[RPBE] Ir-site S at the [1-10] symmetric tilt Σ3 (111) grain boundary in CsCl-type IrAl, area per solute atom of 0.62 nm² (remark: not checked against measurements; the solute relaxes over 1 Å off that site): minimum segregation energy over all sites, relative to a substitutional site in bulk IrAl (negative if bound) = -1.99 eV
[r2SCAN] P_Ir substitutional defect at the coincidence interface between IrAl(110) and O-terminated SiO2(0001) (α-quartz), Γ = 1/1.27 atoms/nm², 10:6 interface supercell, twisted by 0°, SiO2 lattice strained 1.4% and -0.6% (remark: not checked against measurements; an idealized interface, with no sites tried inside the SiO2; the partner has distorted; the host has moments that may be an artifact): minimum segregation energy over all sites, relative to a substitutional site in bulk IrAl (negative if bound) = -5.47 eV